First-principles data

| Compound | Case | Theory | Remark | Energy of the proposed path's top above the separately adsorbed products [eV] | Energy of the proposed path's top relative to the gas-phase reactant [eV] |
|---|---|---|---|---|---|
| surface reaction Si$_{3}$H$_{8}$* → SiH$_{3}$SiH$_{2}$* + SiH$_{3}$* over Si-terminated tetragonal WSi$_{2}$(112) pre-covered by 12.9 O atoms per square nanometre | 1.24 nm² cell | RPBE//rev-vdW-DF2 | the surface itself rearranges; the layer rearranges into a higher form than its reference, and a lower one may exist; may include a further rebuilding of the surface; a lower path may have been missed; no saddle, and the path may rise further | 2.38 | 3.15 |